Q: What does r2SCAN give for Au4SrBa8 (C2/m, monoclinic)?
A: The site moments (Sr) is 0.11 μB.